Calculated properties

1. beta-Ga₂O₃, defect pair of Fe incorporated on the Ga sublattice and Ca incorporated on the Ga sublattice, charge +1, spin 3/2, on the Ga site with 6 O at a mean 2.00 Å and the Ga site with 6 O at a mean 2.00 Å, about C1 symmetry, nucleus: Fe with 6 O at 1.74 to 1.96 Å, part of the defect and with the most spin: HSE (remark: transition-metal guests' couplings missed their lab check; the ground state is unsure; the orbital term is left out, and may be large) principal ⁵⁷Fe hyperfine value (smallest in size) -13.5 MHz, principal ⁵⁷Fe hyperfine value (middle in size) -14.0 MHz, principal ⁵⁷Fe hyperfine value (largest in size) -15.8 MHz, core-polarization part of the isotropic ⁵⁷Fe hyperfine coupling -31.9 MHz
2. cubic Y₂O₃, Fe incorporated on the Y sublattice, charge +2, spin 3/2, on the Y site with 6 O at a mean 2.28 Å, about S6 symmetry, nucleus: Fe with 6 O at 1.94 Å, part of the defect and with the most spin: HSE (remark: transition-metal guests' couplings missed their lab check; the orbital term is left out, and may be large) principal ⁵⁷Fe hyperfine value (smallest in size) -13.1 MHz, principal ⁵⁷Fe hyperfine value (middle in size) -14.6 MHz, principal ⁵⁷Fe hyperfine value (largest in size) -14.6 MHz, core-polarization part of the isotropic ⁵⁷Fe hyperfine coupling -38.1 MHz